DFT (LDA) predicts that ordered Sn0.5Si0.25Ge0.25Se2 (P-1, triclinic) has a theoretical Eg of 0.00 eV.

TM predicts that Si4C3Ge (I-42m, tetragonal) (under 2.5 GPa) has a theoretical Eg of 0.00 eV.

DD-RSH-CAM gives Lu2Te3 (P21/m) a theoretical Eg of 1.68 eV.

HISS gives Ba3B2Ti3O12 (P-62m) a theoretical Eg of 4.46 eV.

hybrid DFT (HSE06) gives Al4NP2Sb (P-4m2, tetragonal) (-0.8% isotropic strain within the (110) plane) a theoretical Eg of 0.83 eV.

revTPSS predicts that Hf4N (Pm-3m) (-1.5% uniaxial strain along [001]) has a theoretical Eg of 0.00 eV.

DD-PBE0 predicts that K2SrSnS4 (I-42m, tetragonal) ((001) in-plane biaxial strain of -4.5%, no out-of-plane cell relaxation) has a theoretical Eg of 4.01 eV.

DFT (LDA) predicts that ZrOTe (P4/nmm) has a theoretical Eg of 0.58 eV.